OFR2 gives NiIr8 (space group I4/mmm, #139) ((110) biaxial strain, ε = +2%) a 589 nm reflectivity of 76.57 %, a n(589 nm) of 2.750, a 589 nm extinction coefficient of 5.735, a n(193 nm) of 0.928 and a 193 nm extinction coefficient of 1.837.
DFT-PBEsol gives Fe2LaBaO5 (space group P4/mmm, #123) (spin-paired calculation) (remark: doubtful) a total energy with respect to the ferromagnetically initialised solution of 649.1 meV per Fe atom.